First-principles data

At the HSE12s level, the (001) surface of Pd4Ag5 (I4/mmm) (7.9 Å film) (remark: doubtful: it includes the strain energy of another functional's geometry) shows a surface formation energy of 1.10 J/m².

At the PBEsol level, a germanium atom occupying a tin lattice site (Ge_Sn) in hexagonal Y6NiSn2 (P-62m) (1 in 6) shows a ΔE_sub of 0.10 eV.